Ba$_2$HfZrO$_6$ (P4/mmm) by r²SCAN+D3(BJ)-ATM -> C$_{44}$ 95.58 GPa
B2 ruthenium monosilicide, point defect V$_\text{Si}^{×}$, 32-atom supercell by GGA-PBEsol -> average outward movement of the atoms coordinating the defect site 0.051 angstrom, maximum host-atom displacement Δr$_{max}$ 0.083 angstrom
AlSb (aluminum antimonide) (P3m1), point defect Ge$_\text{Al}$, site fraction 1/18 by LDA (remark: doubtful) -> M$_{tot}$ per cell 0.000 Bohr magnetons, max. atomic spin moment m$_s$ 0.000 Bohr magnetons
BaAg$_5$ (P6/mmm), point defect Zn$_\text{Ag}$ (6-fold site), 10% Zn doping, -0.8% biaxial strain in the (0001) plane by GGA-PBEsol -> unit-cell parameter a 5.687 angstrom, c 4.553 angstrom, avg. dopant–NN distance (6 neighbors) 2.771 angstrom, volumetric strain based on volume per atom -1.262 %
MgCdGe$_2$As$_4$ (I$\bar{4}$), point defect Cd$_\text{i}^{×}$, 32-atom supercell by GGA-PBE -> maximum host-atom displacement Δr$_{max}$ 2.852 angstrom
high-temperature tetragonal niobium oxide phosphate by HSE06@PBE -> computed band-gap energy 5.31 eV
LiGaTe$_2$ (lithium gallium telluride) (R3m) by SevenNet-l3i5 (machine-learned potential) -> formation energy per atom -0.55 eV per atom
Al2CO (P-6m2), (11-20) surface, 3.5 Å film by r²SCAN+rVV10 (remark: doubtful: it includes the strain energy of another functional's geometry) -> surface energy per unit area 1.44 J m⁻²
M'-YTaO4 (P2/c), N substituting for O (3-fold site), 12.5% N by r²SCAN -> M$_{tot}$ per cell 1 Bohr magnetons, max. atomic spin moment m$_s$ 0.595 Bohr magnetons
Ni$_2$TlSe$_2$ (I4/mmm) by GGA-PBEsol -> DOS near E$_F$ (about ±0.4 eV) 0.936 states/eV per atom
TaNb$_2$N$_3$ (P$\bar{6}$m2) by r²SCAN -> DOS near E$_F$ (about ±0.4 eV) 0.083 states/eV per atom
Co$_2$PtAl (Pmmm) by PET-OMat-S (machine-learned potential) -> formation energy per atom -0.28 eV per atom
Sc$_2$InAl$_2$N$_5$ (Imm2) by GGA-PBEsol -> volume 10.4 A^3/atom
VPBr (P6$_3$mc), two-dimensional (2D) nanosheet, 1 layer thick by LDA -> net magnetization 0.09 μ_B/atom
GeSiCSn (R3m) by WC -> DOS near E$_F$ (about ±0.2 eV) 0.052 states/eV per atom
InAlAs$_2$ (P3m1), (11$\bar{2}$0) surface, 6.2 Å thick layer by LDA -> computed band-gap energy 0.86 eV
manganese(II) tungstate (MnWO₄) (P2/c, no. 13), (001) face, 10.0-Å-thick slab by GGA-PBEsol -> E$_{vac}$ − E$_{CBM}$ 4.45 eV
Ca2CuO2Cl2 (I4/mmm), (100) surface, 3.8 Å film by GGA-PBEsol -> nearest-neighbor distance averaged over all atoms 2.252 angstrom, extent of the slab's atomic coordinates along the surface normal 3.683 angstrom, shortest interatomic distance 1.910 angstrom
SnMoS4 (P21/m) by revPBE (remark: doubtful: it includes the strain energy of another functional's geometry) -> formation energy per atom -0.34 eV per atom
KAuF$_4$ (potassium tetrafluoroaurate) (I4/mcm), point defect Cl$_\text{F}$, site fraction 1/16 by HSE06@PBE (remark: doubtful) -> computed largest gap near E$_F$ 3.825 eV
In3PAsSb (Imm2), (010) surface, 4.4 Å film by HSE06 -> computed minimum direct energy gap 1.703 eV
HfTiSi4 (Amm2), neutral Hf-on-Ti antisite, 30-atom cell, from the pure elements by rev-vdW-DF2 (remark: doubtful: it includes the strain energy of another functional's geometry) -> defect formation enthalpy ΔH$_f$ -0.08 eV
InGaAlAs$_3$ (P3m1) by HSE06@PBE -> computed minimum direct energy gap 0.868 eV
BaSrTiSnO$_6$ (Pmmm) by HSE06 (remark: doubtful: the step to a band edge, which was taken from another method's bands, may not hold here) -> computed band-gap energy 4.27 eV